Simulation summary

According to r2SCAN meta-GGA, a 2D sheet of Ge1 Rh1 Sn1 Te6 V1 has a magnetization M of 0.20 μB/atom.

At the PBE+U level, Hf1 Ni1 O4 Rb1 [Imm2] shows a max. atomic spin moment m_s of 2.090 μB.

At the r2SCAN meta-GGA level, SnGeSi2O8 [Imm2] (+1% uniaxial strain along [010]) shows a m_e* of 0.33 mₑ.

According to rSCAN, F4 Ga1 Li1 [P-43m] (remark: doubtful) has a m_h* (harmonic average over directions) of 2.422 mₑ.

According to PBE+D3(BJ), S2 Zr1 [P-3m1] (external pressure of 3 GPa) has a m_e* of 0.50 mₑ.

At the rigid-ion Morse (force field) level, Ge1 O8 Si1 Zr2 [P-4m2] shows a volume of 25.5 Å³/atom.

According to DFT (PBEsol), Pt1 S2 Sn1 Te2 [P2/m] ((001) plane strained biaxially by +0.75%) (remark: doubtful) has a lattice parameter along the a axis of 5.656 angstrom.

According to DFT (PBE), NiAs-type MoN has a DOS within ~0.2 eV of E_F of 0.490 states/eV per atom and an average electron speed at the Fermi level of 6.791 10⁵ m/s.